Simulation summary

At the r2SCAN level, LiBa$_{3}$SbO$_{6}$ (R$\bar{3}$c) shows a ΔE(VB1–VB2) of 0.00 eV. According to r²SCAN+rVV10, CdInSbSe (R3m) has an ab-plane effective electron mass of 0.042 m0 and an effective electron mass in the c direction of 0.076 m0. According to HSE06, K$_{2}$MgNp$_{3}$O$_{12}$ (C2/m) has a theoretical band-gap energy of 2.84 eV. According to r2SCAN, LaPdAuGe$_{2}$ (I$\bar{4}$m2) has a theoretical band-gap energy of 0.00 eV. According to r2SCAN, La2Rh4PtAs3 (P-4m2) has a distance between the nearest rhodium and arsenic atoms of 2.36 Å, a distance between the nearest rhodium and platinum atoms of 2.74 Å and a distance between the nearest lanthanum and rhodium atoms of 2.99 Å. At the r2SCAN level, La$_{2}$Rh$_{2}$CuGe$_{3}$ (Amm2) shows an average volume of lanthanum atoms by Bader partitioning of 21.8 Å³, an average volume of rhodium atoms by Bader partitioning of 18.8 Å³, an average volume of copper atoms by Bader partitioning of 18.4 Å³ and an average volume of germanium atoms by Bader partitioning of 19.5 Å³. At the r2SCAN level, CeAuGe (P6$_{3}$mc) shows a Ce-site μ$_{spin}$ magnitude (incl. SOC) of 0.99 μB. At the r²SCAN+U level, La$_{2}$FeGeO$_{6}$ (P$\bar{1}$) shows a mean Bader charge on lanthanum atoms of 2.15 e, a mean Bader charge on iron atoms of 1.46 e, a mean Bader charge on germanium atoms of 2.51 e and a mean Bader charge on oxygen atoms of -1.38 e. According to r2SCAN, Zr$_{4}$ZnC$_{2}$ (Cmcm) has an electronic density of states at the Fermi level N(E$_{F}$) of 0.46 per eV per atom. At the GW (G0W0 from r²SCAN) level, Ba$_{2}$MgBiSb (Cmc2$_{1}$) shows a theoretical min. direct gap of 1.53 eV, a quasi-particle pole strength at the valence band top of 0.76, a Z(CBM) of 0.77, a theoretical band gap including spin-orbit coupling of 1.19 eV and a theoretical lowest direct energy gap with spin–orbit effects of 1.23 eV. At the r²SCAN+rVV10 level, Na$_{2}$Mg(SO$_{3}$)$_{2}$·2H$_{2}$O (P$\bar{1}$) shows an average volume of sodium atoms by Bader partitioning of 8.8 Å³, an average volume of magnesium atoms by Bader partitioning of 4.6 Å³, an average volume of hydrogen atoms by Bader partitioning of 1.5 Å³, an average volume of sulfur atoms by Bader partitioning of 14.3 Å³ and an average volume of oxygen atoms by Bader partitioning of 16.2 Å³. According to r²SCAN+rVV10, UHIBr (R3m) has a centre of gravity of the occupied I 5p states with respect to the top of the valence band of -3.66 eV, a per-atom electron population of the occupied Br(4p) states of 5.2 and a centre of gravity of the occupied Br 4p states with respect to the top of the valence band of -4.70 eV. According to r²SCAN+rVV10, La$_{5}$Se$_{7}$ (C2/m) has a reflectance at 450 nm of 26 %, a reflectance at 550 nm of 22 %, a reflectance at 633 nm of 20 % and a reflectance at 650 nm of 20 %. According to r²SCAN+U, Ca3CoAl4O10 (Pca21) has an elastic modulus c$_{11}$ of 208 GPa, an elastic modulus c$_{12}$ of 57.5 GPa, an elastic modulus c$_{13}$ of 63.6 GPa, an elastic modulus c$_{22}$ of 178 GPa, an elastic modulus c$_{23}$ of 57.5 GPa and an elastic modulus c$_{33}$ of 166 GPa. At the r2SCAN level, Sc$_{2}$Fe$_{3}$Si$_{5}$ (Ibam) shows an atomic volume of 13.7 Å³/atom. According to r2SCAN, Nb$_{4}$CoSi (P4/mcc) has a mean Bader charge on niobium atoms of 0.63 e, a mean Bader charge on cobalt atoms of -1.30 e and a mean Bader charge on silicon atoms of -1.23 e.